DFT results

compound	space group	method	result
tetragonal As2Pd6Sr	No. 123	r2SCAN	EFG tensor eigenvalue V_zz for Sr -3.70 ×10²¹ V/m²; EFG asymmetry (Sr) 0.00; unsigned quadrupole coupling constant (QCC) of Sr 27.3 MHz; frequency of the uppermost Sr NQR line 4.55 MHz; EFG tensor eigenvalue V_zz for As 13.2 ×10²¹ V/m²; EFG asymmetry (As) 0.00
trigonal Br2GePr2	No. 164	r2SCAN+rVV10	m_h* (ab plane) 0.85 m0; m*_h,∥c 12 m0